Calculated properties

## low-density amorphous structure of InGaZnO4 at 5.24 grams per cubic centimetre, O atom (bonded to 1 In, 1 Ga and 1 Zn; 2.79 Å from the defect) at interstitial H (charge -1; as H on metal; nearest metals In at 1.8 Å, In at 2.9 Å, Zn at 3.3 Å, In at 3.4 Å and Zn at 3.5 Å)
r2SCAN meta-GGA results
remark: not checked against measurements; a learned potential made the glass; usually not the lowest form at this charge; without the cell's charged background, about 0.2 eV higher per unit of positive charge; with the core hole its sign may differ
initial-state O 1s binding-energy shift (relative to its element's mean in the defect-free film): -0.13 eV
initial-state O 1s binding-energy shift (relative to the same atom without the defect): -0.16 eV